Task: estimate the DFT-PBEsol result for ordered Mg0.25Zn0.75O [P-43m, cubic] (8 GPa).
Answer: volume 11.2 A^3/atom

Task: estimate the DFT-HSE06 result for Ta3Cr [P4/mmm, tetragonal] (ε_biax = +1% in the (100) plane).
Answer: lowest ω_opt(Γ) (< 0 if imaginary) 80.08 cm^-1

Q: What does PET-MAD-S 1.6 (machine-learned potential) give for MgCd3SeTe3 [Pmm2, orthorhombic]?
A: The ΔH_f is -0.77 eV atom⁻¹.

Task: estimate the DFT-r2SCAN result for half-Heusler HfIrAs [F-43m, cubic].
Answer: lowest ω_opt(Γ) (< 0 if imaginary) 174.1 cm^-1

Q: What does DFT-PBEsol give for CaZn4Se5 [I-4m2, tetragonal] (remark: without LO-TO splitting)?
A: The highest Γ-point phonon frequency is 282 cm^-1.

Task: estimate the rev-vdW-DF2 result for Pb5Ge4Si3 [P3m1, trigonal] (keeping the Sn5Ge4Si3 lattice).
Answer: N(E) within ~0.4 eV of E_F 0.270 states/eV per atom

Task: estimate the DFT-PBEsol result for Cd2Mn3SSe4 [R3m] (on the lattice of Cd2Zn3SSe4).
Answer: lowest ω_opt(Γ) (< 0 if imaginary) 20.31 cm^-1

Task: estimate the DFT-r2SCAN result for NiAs-type ScTe.
Answer: lattice parameter along the a axis 4.165 Å, lattice parameter c 6.871 Å, crystallographic density D_x 5.552 g/cc and mean nearest-neighbour (NN) spacing 2.955 Å
Experimentally, it has a = 4.12, c = 6.748 Å (NiAs type) and a density of 5.65 g/cm³ (hexagonal, 298 K).

Task: estimate the DFT-r2SCAN result for PbSi5 [C2/m, monoclinic] (ε_biax = +1.2% in the (001) plane).
Answer: volume 23.3 A^3/atom

Q: What does DFT-PBEsol give for K2PdS2 [Immm] (remark: without LO-TO splitting)?
A: The highest Γ-point phonon frequency is 322 cm^-1.

Q: What does DFT-r2SCAN give for C40 TiSi2 [P6_222, hexagonal]?
A: The lowest ω_opt(Γ) (< 0 if imaginary) is 148.8 cm^-1.

Q: What does DFT-r2SCAN give for Ta10NbV [C2/m, monoclinic]?
A: The theoretical band-gap energy is 0.00 eV.